Computed values

When the ligand transfer F* + Al(CH3)3 → CH3* + AlF(CH3)2, which hands CH3 to a top Al atom (originally bonded to 2 O and 2 F; already with 2 CH3 in place of as many F) on fluorine-passivated α-Al₂O₃(0001) with 10.2 fluorine atoms per nm² (1.37 nm² surface cell) is calculated with rev-vdW-DF2//r2SCAN+rVV10 (remark: not checked against measurements; the starting surface has a lower form), the adsorption energy before reaction (negative if bound) is -0.89 eV and the reaction energy (from the separated reactants to the adsorbed products, before desorption) is 0.79 eV.
When the band of the bend of NH bonded to two Si (mixed with the antisymmetric Si-N stretch of NH bonded to two Si; the higher in wavenumber of 2 such; 2 modes per cell) at the reacting site after the step Mo(CO)6 → Mo(CO)5* + CO on β-Si₃N₄(0001) with NH₂ and NH coverages of 6.0 and 6.0 nm⁻² (cell area 1.5 nm²) is calculated with rev-vdW-DF2 (remark: not checked against measurements; the product may have lower forms), the infrared intensity (per cell, field normal to the surface) is 23 km/mol.
When the reaction MoHCp2* → MoCp2* + H* on Si-terminated Mo5Si3(110) is calculated with rev-vdW-DF2 (remark: this method puts whole depositions too far uphill), the reaction energy (each species adsorbed separately) is -0.55 eV.
When a surface O atom (bonded to 3 Zr, and to Hf of the adsorbate; 1.3 Å below the adsorbate-free surface's top heavy atom) beside the adsorbed product of the step O-H* + O-HfCl3* → (O)2HfCl2* + HCl (earlier: HfCl4 binds at O-H and loses Cl as HCl) on surface-hydroxylated m-ZrO₂(-111) (4.5 OH_br/nm²) (surface coverage 0.75 nm⁻²) is calculated with r2SCAN on r2SCAN+rVV10 geometries (remark: the product may have lower forms), the Bader charge of O (ground state) is -1.35 e and the Bader charge of O (with the core hole, counting its charge) is -0.83 e.
When oxygen loss from adsorbed N₂O (N₂O* → N₂* + O*) on the Ir(111) slab carrying 1.9 preadsorbed C5H4Me groups per nm² (surface cell area 1.61 nm²) is calculated with RPBE//rev-vdW-DF2, the reverse activation barrier from the separately adsorbed products is 2.02 eV and the energy of the transition state relative to the gas-phase reactant is 0.17 eV.
When Ga in solid solution in Ta₂C (space group P-3m1, #164) (rich limits from the elemental reference phases or the onset of spontaneous vacancy formation, neglecting secondary compound phases) is calculated with optB86b-vdW on r2SCAN geometries (remark: not checked against measurements), the equilibrium activation energy of diffusion as an interstitial, from its most stable site (Ta-rich) is 5.48 eV and the equilibrium activation energy of diffusion as an interstitial, from its most stable site (C-rich) is 6.48 eV.
We ran r2SCAN+rVV10//rev-vdW-DF2 on Ni(CH2CHCH2)Cp adsorbed on Ni/Si-terminated NiSi(111) precovered with 2.6 N(CH3)2 per nm² (surface cell area 1.16 nm²) (remark: the same calculation in rev-vdW-DF2 missed its lab check on clean surfaces) and found that its formation energy (against Ni(CH2CHCH2)Cp(g)) is -1.44 eV.
We ran DFT-r2SCAN on the hydrogen–yttrium complex (Hᵢ–Y_La) in A-La₂O₃ (charge +1, atom: Y with 6 O at 2.17 to 2.55 Å and 1 H at 2.42 Å, part of the defect) and found that its Bader charge of Y (ground state) is 2.17 e.
We ran B3LYP-D4/C-PCM on aqueous-phase HF attack cleaving the Ge–N linkage of the GeF₃-NH₂ cluster representing an oxidized germanium nitride surface (plus 3 explicit H2O, etchant conc. 1 M, proceeding associatively) (remark: this method missed its lab check) and found that its Gibbs energy rise at 25 °C (between the two points that set ωB97M-V's barrier) is 92.6 kJ/mol.
We ran CCSD(T)//PBE0-D3(BJ) on the gas-phase reaction Zr(NMe2)3(O2CH) → Zr(NMe2)3 + O2CH (remark: not checked against measurements; a large T1 diagnostic; the program warned about an electronic state) and found that its bond dissociation enthalpy at 298 K is 558.3 kJ/mol.
When aqueous [TaO(OH)₄(H₂O)]⁻ + C₆H₆O₃ ⇌ [TaO(C₆H₅O₃)(OH)₃]⁻ + 2 H₂O (ligand, in any protonation state: maltolate) is calculated with r2SCAN-D4/SMD//B3LYP-D4 with 12 explicit outer waters (remark: not checked against measurements, and ωB97M-V/SMD's mean absolute error on binding constants is 2.5 log units), the log10 of the equilibrium constant at 25 °C is 9.2.
We ran PBEsol on HSE06 geometries on a scandium atom occupying a titanium lattice site (Sc_Ti) in anatase TiO₂ (space group I4₁/amd, #141) (charge 0, spin 1/2, about C2v symmetry, nucleus: Sc with 6 O at 2.03 to 2.24 Å, part of the defect, 2.24 Å from the atom with the most spin) (remark: transition-metal guests' couplings missed their lab check; a lower, rearranged state exists) and found that its isotropic ⁴⁵Sc hyperfine coupling a is -7.91 MHz and its axial ⁴⁵Sc hyperfine coupling b (A∥ = a + 2b) is -0.19 MHz.
When the aqueous conversion of [LaBr(H2O)7]²⁺ (square antiprismatic, singlet) to [LaBr(H2O)9]²⁺ (bicapped square antiprismatic, singlet) (any H2O consumed or released counted as liquid water) is calculated with LC-ωPBE-D3(BJ)/SMD//B3LYP-D4 with no outer waters (remark: not checked against measurements), the standard Gibbs energy change at 25 °C is 26.9 kJ/mol.
When the recoil ejection of HfF5 from the surface of rearranged form of amorphous HfO2 with F, then modified (added HF: 6.7 per nm²) (kick along the outward normal to the group HfF5 as a whole with ligands that it shared with its neighbours, which has 2 Hf-F and 3 F-Hf bonds to the surface and whose Hf lies 1.62 Å below the highest atom, 1.19 nm² cell at 0 K) is calculated with DFT-r2SCAN (remark: a learned potential made the glass; on a coarse k-mesh that may miss the band edges), the calculated band gap of the slab (before the kick) is 4.53 eV.
When Al on Ge's site next to a vacancy of O in rutile GeO2 (space group P42/mnm) (charge 0, spin 1/2, about C2v symmetry, nucleus: Ge with 5 O at 1.83 to 1.90 Å, with the most spin, mean of 2 alike) is calculated with DFT-HSE06 (remark: this charge is never the stable one; the isotropic part lacks core polarization), the isotropic ⁷³Ge hyperfine coupling a is -213 MHz and the axial ⁷³Ge hyperfine coupling b (A∥ = a + 2b) is -7.08 MHz.
When an O atom (bonded to 2 Ga and 1 Zn; 3.20 Å from the defect) at an O vacancy holding one H (charge +1; as H on metal; the missing O was bonded to 1 In, 1 Ga and 1 Zn; nearest metals Zn at 2.0 Å, Ga at 2.0 Å, In at 2.9 Å, Ga at 3.1 Å and Ga at 3.2 Å) in a-In–Ga–Zn–O with cation ratio In:Ga:Zn = 1:2:1 is calculated with DFT-r2SCAN (remark: not checked against measurements; a learned potential made the glass; without the cell's charged background, about 0.2 eV higher per unit of positive charge; with the core hole its sign may differ), the initial-state O 1s binding-energy shift (relative to its element's mean in the defect-free film) is 0.40 eV and the initial-state O 1s binding-energy shift (relative to the same atom without the defect) is 0.26 eV.